## K2AgLuCl6 (space group Fm-3m, No. 225), external pressure of 4 GPa
PET-OMat-S (machine-learned potential) results
atomic volume: 26.5 Å^3/atom